DFT results

With DFT (r2SCAN), we obtain for In4Mg9 (I4/m) an average DOS within approximately ±0.4 eV of the Fermi level of 0.356 states/eV per atom.
Calculations on CN (Pnnm) with DFT (LDA) yield a computed max. energy gap near E_F of 3.930 eV and a computed HOMO-LUMO energy gap ΔE_HL of 3.930 eV.
With WC, we obtain for neutral interstitial antimony (Sb_i) in Ag4Sr2SbAs3 (P-4m2) (30-site supercell) an average DOS within approximately ±0.4 eV of the Fermi level of 0.237 states/eV per atom.
With PET-OMat-S (machine-learned potential), we obtain for neutral antisite copper on the palladium sublattice (CuPd) (next to 2 Cu, 8 Pd and 2 Zn) in Zn2CuPd6 (Fmmm) (27 atoms per supercell, pure elements as reference) a formation enthalpy of 0.2 eV.
With PET-OMat-S (machine-learned potential), we obtain for a neutral yttrium-site vacancy (VY) in Pt2YBaP2 (P-3m1) (24 atoms per supercell, pure elements as reference) a formation enthalpy of 4.6 eV.
Calculations on ErCoIn5 (P4/mmm) with DFT (r2SCAN) yield a degree of spin polarisation around E_F of -46.81 % and a highest spin magnetic moment among all atomic sites of 2.723 μ_B.
With hybrid DFT (HSE06), we obtain for Hf4Zr3C2N5 (Cm) an average DOS within approximately ±0.4 eV of the Fermi level of 0.233 states/eV per atom.
Calculations on a neutral Al vacancy in Sc4Cu2GaAl (R-3m) (32-atom cell, from the pure elements) with DFT (PBEsol) yield a formation enthalpy of 1.8 eV.
With DFT (r2SCAN), we obtain for the (11-20) surface of Ni7Pd (R-3m) (3.8 Å thin film) an electron work function of 4.4 eV.
With HSEsol, we obtain for the (11-20) surface of WTaC2 (P-6m2) (7.4 Å thin film) a computed bandgap energy of 0.0 eV.
With DFT (r2SCAN), we obtain for arsenic at the indium position (AsIn) in D019 InTi3 (16.7% As doping) an average DOS within approximately ±0.4 eV of the Fermi level of 1.041 states/eV per atom.
Calculations on the (11-20) surface of Ga2Au2CaSr (P-3m1) (6.8 Å thin film) with r2SCAN+SOC (remark: doubtful: it includes the strain energy of another functional's geometry) yield a γ_surf of 1.0 J m⁻².